[r2SCAN+rVV10] CsN2H6Te [C2/c]: average QTAIM atomic volume of Cs = 38.3 Å³, average QTAIM atomic volume of N = 18.9 Å³, average QTAIM atomic volume of H = 4.2 Å³, average QTAIM atomic volume of Te = 45.4 Å³
[r2SCAN] RuMgSr2O6 [R-3]: average QTAIM atomic volume of Sr = 15.7 Å³, average QTAIM atomic volume of Mg = 4.3 Å³, average QTAIM atomic volume of Ru = 8.9 Å³, average QTAIM atomic volume of O = 12.7 Å³
[r2SCAN] PtPd5Ni6 [Immm]: average QTAIM atomic volume of Ni = 10.7 Å³, average QTAIM atomic volume of Pd = 14.9 Å³, average QTAIM atomic volume of Pt = 16.9 Å³
[r2SCAN] Ir5FeSc2B2 [P4/mbm]: average QTAIM atomic volume of Sc = 9.3 Å³, average QTAIM atomic volume of Fe = 9.9 Å³, average QTAIM atomic volume of Ir = 18.2 Å³, average QTAIM atomic volume of B = 6.5 Å³
[r2SCAN] ZrAuZn [P-62m]: average QTAIM atomic volume of Zr = 14.4 Å³, average QTAIM atomic volume of Au = 25.0 Å³, average QTAIM atomic volume of Zn = 15.2 Å³
[r2SCAN+rVV10] Bi3La4Se [P2/c]: average QTAIM atomic volume of La = 24.9 Å³, average QTAIM atomic volume of Bi = 45.9 Å³, average QTAIM atomic volume of Se = 37.0 Å³
[r2SCAN+U] NiCmO3 [Pnma]: average QTAIM atomic volume of Ni = 7.4 Å³, average Bader volume of Cm = 15.7 Å³, average QTAIM atomic volume of O = 10.9 Å³
[r2SCAN+rVV10] ZnK3Cl5 [I4/mcm]: average QTAIM atomic volume of K = 20.8 Å³, average QTAIM atomic volume of Zn = 12.1 Å³, average QTAIM atomic volume of Cl = 32.9 Å³
[r2SCAN] B13C2 [R-3m]: average QTAIM atomic volume of B = 6.4 Å³, average QTAIM atomic volume of C = 14.1 Å³
[r2SCAN+rVV10] SnBiBa2Te5 [Cmc21]: average QTAIM atomic volume of Ba = 29.1 Å³, average QTAIM atomic volume of Bi = 28.0 Å³, average QTAIM atomic volume of Sn = 26.2 Å³, average QTAIM atomic volume of Te = 44.6 Å³
[r2SCAN+U] NpRb2Cl6 [Fm-3m]: average QTAIM atomic volume of Rb = 30.4 Å³, average QTAIM atomic volume of Np = 17.9 Å³, average QTAIM atomic volume of Cl = 34.4 Å³
[r2SCAN+U] NpBaRbO4 [I4mm]: average QTAIM atomic volume of Rb = 25.0 Å³, average QTAIM atomic volume of Ba = 26.6 Å³, average QTAIM atomic volume of Np = 14.9 Å³, average QTAIM atomic volume of O = 16.2 Å³
[r2SCAN] Fe3Se4 [P-1]: average QTAIM atomic volume of Fe = 11.1 Å³, average QTAIM atomic volume of Se = 27.8 Å³
[r2SCAN+rVV10] In4AsP3 [P-43m]: average QTAIM atomic volume of In = 21.9 Å³, average QTAIM atomic volume of As = 31.8 Å³, average QTAIM atomic volume of P = 29.9 Å³
[r2SCAN+rVV10] TlSb3S5 [P21/c]: average QTAIM atomic volume of Tl = 28.6 Å³, average QTAIM atomic volume of Sb = 22.6 Å³, average QTAIM atomic volume of S = 27.1 Å³
[r2SCAN] AlCu2SrS4 [I-42m]: average QTAIM atomic volume of Sr = 17.8 Å³, average QTAIM atomic volume of Cu = 14.6 Å³, average QTAIM atomic volume of Al = 5.0 Å³, average QTAIM atomic volume of S = 26.4 Å³